Computed values

Within r2SCAN+rVV10, SrPtAuBi2 [P21/m] is found to have an average interband ε₂ between 800 and 2500 nm of 33. NaHfO(PO4) [C2/c] was studied in HSE06, where its calculated band gap equals 6.39 eV. Within r²SCAN, LaPdO3 [R-3c] is found to have a main component Vzz of the EFG tensor at La of 12.8 ×10²¹ V/m², a quadrupole asymmetry parameter for lanthanum of 0.00, a La quadrupolar coupling magnitude of 64.0 MHz, a highest zero-field quadrupole resonance frequency of the La nuclei of 13.7 MHz, a main component Vzz of the EFG tensor at O of 13.4 ×10²¹ V/m² and a quadrupole asymmetry parameter for oxygen of 0.04. Within HSE06, RbAgS3 [C2/c] is found to have a calculated minimum direct band gap of 2.39 eV and a calculated band gap with SOC of 1.96 eV. Tl2FeIrO6 [R-3] was studied in r2SCAN+U, where its NN Ir–O separation equals 2.01 Å, its NN Fe–O separation equals 2.04 Å and its NN Tl–O separation equals 2.21 Å. Within r²SCAN, Ba3Ir2Ga4 [C2/m] is found to have a 400–700 nm absorption cross section per volume of a sphere in water in the small-particle limit of 20 μm²/μm³ and a 700–1350 nm absorption cross section per volume of a sphere in water in the small-particle limit of 8.2 μm²/μm³. Within r²SCAN, LaYZn2Ga2 [P-3m1] is found to have a bandwidth of hyperbolic dispersion of 0.00 eV and an average interband ε₂ between 800 and 2500 nm of 29. La2MnO5 [P2_1/c] was studied in r2SCAN+U, where its ΔE to next VB (same spin) equals 0.01 eV. Within HSE06, Cs2BaCdCl6 [Fm-3m] is found to have a calculated minimum direct band gap of 5.95 eV and a calculated band gap with SOC of 5.74 eV. Within r²SCAN, Y4SnGeC [Cmcm] is found to have a reflectivity for light of wavelength 450 nm of 39 %, a reflectivity for light of wavelength 550 nm of 48 %, a reflectivity for light of wavelength 633 nm of 47 % and a reflectivity for light of wavelength 650 nm of 47 %. K2ZrSe3 [Cmcm] was studied in HSE06, where its calculated minimum direct band gap equals 1.95 eV and its calculated band gap with SOC equals 1.93 eV. Within r²SCAN, In6GaSn5 [Immm] is found to have an electron occupation of the 5s subshell per indium atom of 1.3, an occupied In 5s band center relative to the Fermi level of -4.57 eV, an electron occupation of the 5p subshell per indium atom of 1.6, an occupied In 5p band center relative to the Fermi level of -3.84 eV, an electron occupation of the 4s subshell per gallium atom of 1.3 and an occupied Ga 4s band center relative to the Fermi level of -5.74 eV. Within r²SCAN, Ba2PtSn2 [C2/m] is found to have an average Ba Bader charge of 1.21 e, an average Pt Bader charge of -1.40 e and an average Sn Bader charge of -0.50 e. Cs2Pb2Te2Se [C2/m] was studied in r2SCAN+rVV10, where its hole effective mass along [010] equals 0.34 m₀, its mh* (8° from a) equals 0.97 m₀ and its hole eff. mass (8° from ab-plane normal) equals 2.2 m₀. Within r²SCAN, YMg2Rh2 [P4/mbm] is found to have a 400–700 nm absorption cross section per volume of a sphere in water in the small-particle limit of 13 μm²/μm³ and a 700–1350 nm absorption cross section per volume of a sphere in water in the small-particle limit of 6.2 μm²/μm³. Within r²SCAN, Sc8MgNi2 [C2/m] is found to have a NN Sc–Ni separation of 2.56 Å, a NN Sc–Mg separation of 3.17 Å and a shortest Sc–Sc distance of 3.21 Å. Na2CuAs [Cmcm] was studied in r²SCAN, where its main component Vzz of the EFG tensor at Na equals -0.50 ×10²¹ V/m², its quadrupole asymmetry parameter for sodium equals 0.42, its Na quadrupolar coupling magnitude equals 1.25 MHz, its highest zero-field quadrupole resonance frequency of the Na nuclei equals 0.645 MHz, its main component Vzz of the EFG tensor at Cu equals -8.48 ×10²¹ V/m² and its quadrupole asymmetry parameter for copper equals 0.26. Within r²SCAN, Co2GaGe [P4/mmm] is found to have a 400–700 nm absorption cross section per volume of a sphere in water in the small-particle limit of 18 μm²/μm³ and a 700–1350 nm absorption cross section per volume of a sphere in water in the small-particle limit of 8.6 μm²/μm³. Within r²SCAN, TaPd2Cu [Pmmn] is found to have a plasma frequency of 3.96 eV, an rms band velocity at the Fermi level of 4.26 ×10⁵ m/s, a ρ·λ of 14.5 ×10⁻¹⁶ Ω m², a minimum plasma energy ħω_p of 3.28 eV, a largest principal plasma frequency of 4.77 eV and a ρ0λ along the best axis of 10.5 ×10⁻¹⁶ Ω m². Within r²SCAN, La4In3Si [Pmm2] is found to have a logarithmic derivative of the magnetic moment with respect to volume of -0.16 and a K of 52.6 GPa. DyRu2SiC [Cmcm] was studied in r²SCAN, where its partial DOS of Dy 5d states at EF per eV and Dy atom equals 0.40, its partial DOS of Ru 4d states at EF per eV and Ru atom equals 0.68, its partial DOS of Si 3p states at EF per eV and Si atom equals 0.17 and its partial DOS of C 2p states at EF per eV and C atom equals 0.14. Ti2Pd9Al [P4/mmm] was studied in r²SCAN, where its interband part of Im ε(ω) at a photon energy of 3 eV equals 23 and its interband part of Im ε(ω) at a photon energy of 5 eV equals 6.1. Within r²SCAN, Ca2NiIn2 [C2/m] is found to have a partial DOS of Ca 3d states at EF per eV and Ca atom of 0.39, a partial DOS of Ni 3d states at EF per eV and Ni atom of 0.50, a partial DOS of In 5s states at EF per eV and In atom of 0.046 and a partial DOS of In 5p states at EF per eV and In atom of 0.67. Within r²SCAN, La2Rh3Si5 [Ibam] is found to have a L* value of 71, an a* (CIELAB colour) of 1, a CIE b* of -2 and a colour coordinate C* (CIELAB) of 2. Ra2SrCl6 [Immm] was studied in r2SCAN+rVV10, where its VB1–VB2 splitting equals 0.00 eV. Within r2SCAN+rVV10, CaAg2SnSe4 [I222] is found to have a formation energy from the elements of -0.73 eV atom⁻¹. K2LiSrBr5 [Cmc21] was studied in r2SCAN+SOC, where its spin splitting of the valence band equals 3 meV, its spin-splitting parameter α of the valence band equals 0.06 eV Å and its spin-splitting energy ΔE (CB) equals 0.00 meV. Within HSE06, CrAsO4 [Pnma] is found to have a calculated minimum direct band gap of 3.94 eV. Within r²SCAN, Sr2Zn3Al4Si [P-4m2] is found to have a mean Bader basin volume V_Bader of Sr of 19.0 Å³, a mean Bader basin volume V_Bader of Zn of 24.8 Å³, a mean Bader basin volume V_Bader of Al of 15.7 Å³ and a mean Bader basin volume V_Bader of Si of 29.1 Å³. Within r²SCAN, UCu2As2 [P-3m1] is found to have an average U Bader charge of 1.65 e, an average Cu Bader charge of 0.21 e and an average As Bader charge of -1.03 e. ZrCu2Al5 [I4/mmm] was studied in r²SCAN, where its main component Vzz of the EFG tensor at Zr equals -0.18 ×10²¹ V/m², its quadrupole asymmetry parameter for zirconium equals 0.00, its Zr quadrupolar coupling magnitude equals 0.762 MHz, its highest zero-field quadrupole resonance frequency of the Zr nuclei equals 0.229 MHz, its main component Vzz of the EFG tensor at Cu equals 0.77 ×10²¹ V/m² and its quadrupole asymmetry parameter for copper equals 0.00. Ca2PbMgBr8 [P2/m] was studied in r2SCAN shifted to the HSE06 gap+SOC, where its RI (long-wavelength limit) equals 1.93, its high-frequency dielectric constant ε∞ equals 3.73, its refractive index at a wavelength of 589 nm equals 2.00, its zero-frequency electronic birefringence Δn(0) equals 0.071, its Δn(589 nm) equals 0.082 and its Abbe value equals 19.